DFT results

scandium monotelluride (ScTe) (No. 194), (0001) facet, top layer half a plane of Te, then Sc by r²SCAN -> tensile surface stress averaged over directions 0.1 N/m
ordered HgTe₀.₅S₀.₅(100) (No. 115), top layer half a plane of HgTe, then HgS by r2SCAN+rVV10 -> tensile surface stress averaged over directions 0.1 N/m
orthorhombic cupric selenide(001), top layer Se, then Cu by r²SCAN -> tensile surface stress averaged over directions 3.9 N/m
La4Sn2O (I4/mmm), (103) surface, ending in half a plane of La over La and Sn by r²SCAN -> tensile surface stress averaged over directions 0.6 N/m
MnGaGe(100) (No. 129), top layer MnGaGe, then MnGaGe by r²SCAN -> tensile surface stress averaged over directions 1.0 N/m
Pr₆RuBr₁₀(011) (No. 2), top layer Br, then Br (out of PrBr), Br, Pr, Pr (out of PrBr) and PrBr by r2SCAN+rVV10 (remark: 4f levels left out) -> tensile surface stress averaged over directions 0.0 N/m
Ti₂VAl₃(010) (No. 65), top layer TiAl, then VAl by r²SCAN -> tensile surface stress averaged over directions 2.0 N/m
Co₃Al₂Si₃(10-1) (No. 2), top layer CoAl, then Si by r²SCAN -> tensile surface stress averaged over directions 2.3 N/m
MnP-type RhSb(101), top layer Sb, then Rh₂Sb by r²SCAN -> tensile surface stress averaged over directions 2.6 N/m
HgZnTe2 (P-4m2), (001) surface, ending in half a plane of Hg over Te by r2SCAN+rVV10 -> tensile surface stress averaged over directions 0.2 N/m
chalcopyrite CuAlSe2 (I-42d), (110) surface, ending in CuAlSe2 over CuAlSe2 by r²SCAN -> tensile surface stress averaged over directions 0.5 N/m
Sc₆SiTe₅(131) (No. 12), top layer Sc, then Sc₄SiTe₅ by r²SCAN -> tensile surface stress averaged over directions 1.6 N/m
B2 YIn(111) (No. 221), top layer half a plane of In, then Y by r²SCAN -> tensile surface stress averaged over directions 1.2 N/m
Sc3Ni2Si3 (Cmcm), (100) surface, ending in Sc3Ni2Si3 over Sc3Ni2Si3 by r²SCAN -> tensile surface stress averaged over directions 1.6 N/m
ScRhZn4 (F-43m), (100) surface, ending in half a plane of Rh over 2 Zn by r²SCAN -> tensile surface stress averaged over directions 1.7 N/m
Ba₃ScBi₃(001) (No. 14), top layer Ba, then Bi by r2SCAN+rVV10 -> tensile surface stress averaged over directions 0.1 N/m
NbVO₅(101) (No. 129), top layer O, then O and O by r²SCAN -> tensile surface stress averaged over directions 1.2 N/m
Y₂MgCu₂(110) (No. 127), top layer half a plane of Mg, then Y by r²SCAN -> tensile surface stress averaged over directions 0.4 N/m
discandium carbide (Sc₂C) (No. 164), (0001) facet, top layer Sc, then C by r²SCAN -> tensile surface stress averaged over directions -0.7 N/m
AgZnScF₆(10-10) (No. 163), top layer half a plane of Ag₂F₄, then ZnSc by r²SCAN -> tensile surface stress averaged over directions 0.1 N/m
Ge₂O₃F₂(01-1) (No. 2), top layer F (out of OF₂), then half a plane of Ge, OF (out of OF₂) and O by r²SCAN -> tensile surface stress averaged over directions -3.1 N/m
AgCu₃F₉(10-2) (No. 11), top layer 2 F, then 2 F and AgF by r²SCAN -> tensile surface stress averaged over directions 1.0 N/m
CaAu₃Ga(111) (No. 205), top layer 3 Au, then 3 Ca by r²SCAN -> tensile surface stress averaged over directions 0.5 N/m
Hf2Pt3 (I4/mmm), (001) surface, ending in Pt over Hf by r²SCAN -> tensile surface stress averaged over directions 4.4 N/m
NiZn₄(121) (No. 87), top layer NiZn₄, then NiZn₄ by r²SCAN -> tensile surface stress averaged over directions 3.4 N/m
LaTa₃O₉(100) (No. 12), top layer half a plane of O, then 2 O and Ta by r²SCAN -> tensile surface stress averaged over directions 0.1 N/m
Sc₃ZnO(110) (No. 221), top layer half a plane of Sc, then ScZnO by r²SCAN -> tensile surface stress averaged over directions 2.0 N/m
Cs₃In₂Br₉(0001) (No. 194), top layer Cs, then 3 Br by r2SCAN+rVV10 -> tensile surface stress averaged over directions 0.0 N/m
CdAl4Sb4S (R3m), (11-20) surface, ending in CdAl4Sb4S over CdAl4Sb4S by r2SCAN+rVV10 -> tensile surface stress averaged over directions 0.4 N/m
ScPtGa(210) (No. 62), top layer Pt, then Sc by r²SCAN -> tensile surface stress averaged over directions 1.6 N/m
Ba₃PtS₂(103) (No. 71), top layer Ba₃PtS₂, then Ba₃PtS₂ by r2SCAN+rVV10 -> tensile surface stress averaged over directions 0.7 N/m
HfTaC₂(110) (No. 123), top layer HfTaC₂, then HfTaC₂ by r²SCAN -> tensile surface stress averaged over directions 3.8 N/m